Computed values

At the r²SCAN level, the dilute Ca(Mg) defect in hexagonal magnesium diboride shows a solution energy E_sol at solute saturation of 2.03 eV and a solute relaxation volume of 7.4 Å³ per solute atom.
At the r2SCAN with HSE06 band edges level, the Cl(O) defect in ZrSr6O8 (space group Fm-3m, No. 225) (atomic position 24e: 0.21, 0, 0) (remark: further charges may be stable) shows an unpaired electron count at charge +1 of 0.00 and an unpaired electron count at charge 0 of 1.
At the r2SCAN+rVV10 level, Pt3IrBa8 (space group R-3m, No. 166) shows an exfoliation energy of 31.9 meV Å⁻², an E_exfoliation of 190 meV/atom, a Fermi-level DOS of the isolated layer of 0.99 per eV per atom, a Φ_monolayer of 2.31 eV and a monolayer thickness excluding van der Waals radii of 3.23 angstrom.
At the HSE06 level, the F(Se) defect in SnZnCuAgSe4 (space group I-4, No. 82) shows a transition level (+1/−1) above E_v of 0.63 eV and a transition level (+1/−1) below E_c of 0.16 eV.
At the r2SCAN+rVV10 with HSE06 band edges level, the Eu(K) defect in BeK4P2 (space group R-3m, No. 166) (6c position, (x, y, z) = (0, 0, 0.21), growth chemical potentials minimizing the defect's E_form) (remark: further charges may be stable) shows a midgap formation energy of 0.38 eV.
At the r2SCAN with HSE06 band edges level, the Pd(Ca) defect in Pd3CaBa2O6 (space group Fmmm, No. 69) shows an unpaired electron count at charge +1 of 1, an unpaired electron count at charge 0 of 2, an unpaired electron count at charge -1 of 1 and an unpaired electron count at charge -2 of 0.00.
According to r²SCAN, the (010) face of Y5Si4 (space group P21/c, No. 14) (top layer 3 Y, then Y) has a γ_surf of 1.30 J m⁻².
At the r2SCAN with HSE06 band edges level, the Zn(Ga) defect in ordered inverse spinel magnesium gallium oxide (space group P4122, No. 91) (4c lattice site at (0.25, 0.25, 0.38) in reduced coordinates) (remark: further charges may be stable) shows an unpaired electron count at charge 0 of 1 and an unpaired electron count at charge -1 of 0.00.